Calculated properties

When an ordered monolayer of the carboxylic acid C13H26O2 (R-COOH → RCOO* + H*, R = dodecyl, H* on a surface anion) on bare tetragonal SrTiO3(001), TiO2-ended (4.95 molecules per nm², 3 per cell) is calculated with rev-vdW-DF2, the count of tail torsion angles in the gauche state is 0 per cell, the average number of bonds to the surface is 1.33 per molecule and the mean O_ads–Ti_surf bond length is 2.01 angstrom. We ran rev-vdW-DF2 on an ordered monolayer of the sulfonic acid C18H38O3S (R-SO3H → RSO3* + H*, R = octadecyl, H* on a surface anion) on unpassivated (10-10) face of wurtzite ZnO (grafting density 2.39 molecules/nm², 2 per simulation cell) and found that its count of tail torsion angles in the gauche state is 0 per cell, its average number of bonds to the surface is 2 per molecule and its mean O_ads–Zn_surf bond length is 2.01 angstrom.